First-principles data

formula	symmetry	system	method	remark	result
silicon carbide	P63mc	Si primary knock-on atom (PKA), 4H structure, one of the nonequivalent lattice sites, 4-fold coordinated by C, 192-atom simulation cell, T = 0 K, initial velocity along [0.71 0.07 -0.78 1] at 22° to a nearest-neighbor direction, aimed 0.7 Å wide of the C atom 1.8 Å ahead	r²SCAN molecular dynamics	not checked against measurements; run without spin, though a magnetic state lies lower	energy stored in the relaxed damage (after a recoil of 67.5 eV) 24.60 eV
magnesium oxide	Fm-3m	Mg primary knock-on atom (PKA), struck atom bonded to 6 O, 61.6 eV transferred, single event, 184 atoms per cell, 0 K, initial momentum along [0.39 -0.47 -1], 32° off the direction to a bonded atom, O lying 1.8 Å downrange at a lateral offset of 1.1 Å	r2SCAN	not checked against measurements	energy stored in the relaxed damage 9.42 eV
silicon nitride	-	N primary knock-on atom (PKA), β-Si3N4, PKA off the threefold axes and bonded to 3 Si, 182-atom supercell, 0 K, recoil direction [-0.28 -0.4 0.68 1], 27° from the direction to a bonded neighbor, impact parameter 0.5 Å with the N atom 2.8 Å ahead, single trajectory, PKA energy 27.1 eV	PBEsol on r²SCAN geometries	not checked against measurements	energy stored in the relaxed damage 9.18 eV
SiGe	F-43m	Si primary knock-on atom (PKA), single 18.8 eV recoil event, 4 Ge nearest neighbours, 144-atom supercell at 0 K, initial velocity ~3° from [100] and 53° from the vector to one of those neighbours, aimed to miss the Ge atom 4.2 Å ahead by 1.8 Å	HSE06 on r²SCAN geometries	not checked against measurements	energy stored in the relaxed damage 8.07 eV
tungsten disulfide	-	S primary knock-on atom (PKA), 2H polytype, bonded to 3 W, 150-atom cell at 0 K, at r2SCAN+rVV10's lattice, kicked about 3° off the line of one of its bonds, away from that neighbour, 98° from pointing at a bonded neighbour, 133° from the c axis, on a line that passes 0.3 Å from the S atom 4.8 Å ahead, one trajectory after a recoil of 9.95 eV	RPBE on r²SCAN geometries	not checked against measurements	energy stored in the relaxed damage 6.39 eV
hafnium oxide	-	O primary knock-on atom (PKA), monoclinic baddeleyite, a < b < c, β = 99°, PKA site CN = 4 (Hf), N = 192 atoms, T = 0 K, recoil angle ≈ 3° to [-100] and 43° to a bonded neighbor's direction, O atom 2.2 Å ahead at impact parameter 1.2 Å, E_PKA = 20.6 eV, one MD run	r2SCAN	not checked against measurements	energy stored in the relaxed damage 5.26 eV
germanium	Fd-3m	Ge primary knock-on atom (PKA), struck atom bonded to 4 Ge, 17.2 eV transferred, single event, 144 atoms per cell, 0 K, initial momentum along [-1 -0.52 -0.09], 43° off the direction to a bonded atom, Ge lying 3.8 Å downrange at a lateral offset of 1.2 Å	r2SCAN	not checked against measurements	energy stored in the relaxed damage 6.12 eV
gallium arsenide	F-43m	As primary knock-on atom (PKA), struck atom bonded to 4 Ga, 22.6 eV transferred, single event, 144 atoms per cell, 0 K, initial momentum along [-0.2 -1 -0.57], 29° off the direction to a bonded atom, Ga lying 2.1 Å downrange at a lateral offset of 1.2 Å	r2SCAN	not checked against measurements	energy stored in the relaxed damage 2.65 eV
silica	-	O primary knock-on atom (PKA), α-quartz type, PKA coordinated by 2 Si, 180-atom supercell, 0 K, recoil direction [-0.78 1 -0.22 -0.16], 89° from the direction to a bonded neighbor, impact parameter 0.8 Å with the O atom 3.5 Å ahead, PKA energy 13.1 eV, single trajectory	PBEsol on r²SCAN geometries	not checked against measurements	energy stored in the relaxed damage 7.45 eV
molybdenum disulfide	-	Mo primary knock-on atom (PKA), 2H polytype, bonded to 6 S, 150-atom cell at 0 K, at r2SCAN+rVV10's lattice, kicked about 3° off the line of one of its bonds, towards that neighbour, 3° from pointing at a bonded neighbour, 130° from the c axis, on a line that passes 0.1 Å from the S atom 2.4 Å ahead, one trajectory after a recoil of 17.2 eV	r2SCAN	not checked against measurements	energy stored in the relaxed damage 11.01 eV
carbon	Fd-3m	C primary knock-on atom (PKA), single 32.6 eV recoil event, 4 C nearest neighbours, 184-atom supercell at 0 K, initial velocity ~3° from [100] and 52° from the vector to one of those neighbours, aimed to miss the C atom 3.5 Å ahead by 0.2 Å	HSE06 on r²SCAN geometries	not checked against measurements; run without spin, though a magnetic state lies lower	energy stored in the relaxed damage 19.45 eV
aluminum nitride	P63mc	Al primary knock-on atom (PKA), wurtzite, PKA bonded to 4 N, 192-atom supercell at 0 K, recoil direction [-0.51 0.89 -0.38 -1], 42° from the direction to a bonded neighbor, impact parameter 0.5 Å with the N atom 4.3 Å ahead	r²SCAN molecular dynamics	not checked against measurements	energy stored in the relaxed damage (after a recoil of 51.4 eV) 11.64 eV
disilicon dinitride oxide	-	O primary knock-on atom (PKA), sinoite-type, a > b > c, coordinated by 2 Si, 200-atom cell, T = 0 K, initial velocity along [-0.25 0.08 -1], 75° from a bond vector toward a neighbor, aimed to miss the Si atom 4.8 Å ahead by 0.5 Å, one run at a recoil energy of 10.9 eV	r2SCAN	not checked against measurements	energy stored in the relaxed damage 7.25 eV
alumina	-	Al primary knock-on atom (PKA), corundum phase, site bonded to 6 oxygen atoms, 190-atom box at 0 K, one simulation with 39.1 eV transferred to the atom, knocked about 3° off one of its bonds toward that neighbor, 3° from head-on with a bonded neighbor, 115° from the c direction, initial line of flight missing the oxygen atom 1.9 Å ahead by 0.1 Å	r2SCAN	not checked against measurements	energy stored in the relaxed damage 11.47 eV